DFT results

rhombohedral lanthanum aluminium oxide [R-3c], N-Si pair (N_O–Si_Al), C1-symmetric defect with net charge 0 by r2SCAN → N-Si bond distance at the defect site 1.786 Å, net spin magnetic moment 0 μ_B